RPBE//rev-vdW-DF2 run on Mo(PF3)6 on I-precovered Mo(110) (3.4 I/nm²), 1.75 nm² cell (remark: the same calculation in rev-vdW-DF2 missed its lab check on clean surfaces; a ligand is bound by another atom than usual; it binds differently on the clean surface) finished: change in adsorption energy from the clean surface (positive if weaker) = 0.34 eV
vdW-DF2 run on O2 on a c(2×2)-Cl/Cu(100) surface with half a monolayer of Cl in the fourfold hollows, coverage 0.99 per nm², intact (remark: not checked against measurements) finished: adsorption energy (negative if bound) = -0.13 eV
HSE06-D3//r2SCAN+rVV10 run on SiH3(NMe2) adsorbed on diamond(111), with one H on each top C atom, coverage 1.14 per nm², intact (remark: not checked against measurements) finished: adsorption energy (negative if bound) = -0.44 eV
harmonic transition-state theory on RPBE//rev-vdW-DF2 run on reaction Hf(cyclo[CCHCHCHCH])Cl* → HfCl* + cyclo[CCHCHCHCH]* on Hf/N-terminated HfN(100) (remark: the saddle is mainly another motion than the bond's breaking) finished: log10 of the forward rate constant in s⁻¹ (200 °C) = -12.1, log10 of the forward rate constant in s⁻¹ (300 °C) = -7.7, log10 of the forward rate constant in s⁻¹ (400 °C) = -4.5, log10 of the backward rate constant in s⁻¹ (300 °C, per site at unit coverages) = 9.5
transition-state theory on rev-vdW-DF2//r2SCAN+rVV10 run on β-Si3N4(0001) functionalized with 6.0 NH2 and 6.0 NH per square nanometer, reaction N-H* + SiH3Me → N-SiH2Me* + H2 (first ligand exchange), 1.50 nm² cell (remark: r2SCAN+rVV10 missed its lab check on barriers) finished: log10 of the rate of crossing the barrier in s⁻¹ (from the gas at 1 Torr, per free site, 100 °C) = -12.8, log10 of the rate of crossing the barrier in s⁻¹ (from the gas at 1 Torr, per free site, 200 °C) = -9.7, log10 of the rate of crossing the barrier in s⁻¹ (from the gas at 1 Torr, per free site, 300 °C) = -7.6, log10 of the rate of crossing the barrier in s⁻¹ (from the gas at 1 Torr, per free site, 400 °C) = -6.2, log10 of the rate constant of crossing the barrier in s⁻¹ (from the adsorbed state, 100 °C) = -6.5, log10 of the rate constant of crossing the barrier in s⁻¹ (from the adsorbed state, 200 °C) = -2.8
r2SCAN+rVV10 run on a-InGaZnO4 terminated by OH at an areal density of 6.9 nm⁻², band of the Sn-O stretch of O bonded to Ga, In and Sn (mixed with the In-O stretch of O bonded to Ga, In and Sn; Ga-O stretch of O bonded to Ga, In and Sn; one mode per cell) at the reacting site after the step O-SnMe3* + H2O → O-SnMe2(OH)* + CH4 (earlier: SnMe4 binds at O-H and loses Me as CH4), 1.2 nm² cell (remark: not checked against measurements; one small patch, and a learned potential made the glass; the product may have lower forms) finished: infrared intensity (per cell, field normal to the surface) = 1.1 km/mol
rev-vdW-DF2 run on adsorbed cyclo-C(CH3)CH2CH2CH2CH on the Si-terminated (210) surface of HfSi (indexed with b < c < a) (remark: this method missed its lab check) finished: adsorption energy (negative if bound) = -0.93 eV, formation energy (against CH4(g) and H2(g)) = 4.31 eV
rev-vdW-DF2 run on clean platinum (111) surface, ordered monolayer of the phosphonic acid C2H7O3P (R-PO(OH)2 → RPO3H* + ½ H2, R = ethyl) (remark: not checked against measurements; a small difference, which magnifies errors; at one density or more, includes a rearrangement of the surface) finished: reaction energy per added molecule (on going from 4.28 to 5.00 per nm², negative if favourable) = -0.7 eV
HSE06 ΔSCF run on SiO2 on polar 4H-SiC surfaces, Si atom (bonded to 4 C at 1.74 to 1.90 Å; 2.8 Å from the defect's centre; 3.7 Å into the 4H-SiC from the interface at the Si face (0001) of 4H-SiC) at a Si vacancy (charge +1; spin moment 1 μB; 5.8 Å into the 4H-SiC from the interface at the Si face (0001) of 4H-SiC) in a stack (remark: atoms' shifts narrowly missed their lab check; one small model of the interface; the mean of any spin-split line; atoms move off their sites; the frozen core made Si's shifts 12% too large in test molecules) finished: core-level Si 2p binding-energy shift (relative to the mean line inside the 4H-SiC without the defect) = -0.28 eV
rev-vdW-DF2 run on reaction Ir(hfac)(CO)2* + O* → Ir(CF3C(O)CC(CF3)O)(CO)2* + OH* on Ir(211) precovered with 5.5 O per nm², 1.82 nm² cell, hfac: hexafluoroacetylacetonate (remark: the layer rearranges into a higher form than its reference, and a lower one may exist; the search may have missed a lower arrangement of the layer) finished: C-H distance in the transition state (breaking bond) = 1.33 Å, H-O distance in the transition state (forming bond) = 1.30 Å, magnitude of the transition state's imaginary frequency (rigid slab) = 1243 cm-1, net Bader charge on the adsorbate in the transition state = -0.76 e, zero-point correction to the forward barrier = -0.16 eV
HSE06 run on β-Ga2O3, Al replacing Ga complexed with Fe replacing Ga, charge +1, spin 2, on the Ga site with 6 O at a mean 2.00 Å and the Ga site with 6 O at a mean 2.00 Å, about C1 symmetry, nucleus: O with 1 Fe at 1.86 Å, 1 Ga at 1.90 Å and 1 Al at 1.99 Å, 1.86 Å from the atom with the most spin (remark: the ground state is unsure) finished: isotropic ¹⁷O hyperfine coupling a = -7.69 MHz, axial ¹⁷O hyperfine coupling b (A∥ = a + 2b) = 3.43 MHz, net spin on the atom (in its Voronoi cell) = 0.045 electrons, net s spin on the atom (in its PAW sphere) = 0.003 electrons, net p spin on the atom (in its PAW sphere) = 0.029 electrons
RPBE//rev-vdW-DF2 run on reaction acac* → CH3CCHC(CH3)O* + O* on Al/Cu-terminated θ-CuAl2(101), acac: acetylacetonate finished: activation barrier from the adsorbed reactant = 1.10 eV